Calculated properties

We ran r²SCAN+U on triclinic Cr1 F1 O3 Se1 (P-1, triclinic) and found that its magnetic moment is 0.00 μB per atom.
When monoclinic Ba5 In1 (C2/m, monoclinic) is calculated with DFT (r2SCAN), the magnetic moment is 0.00 μB per atom.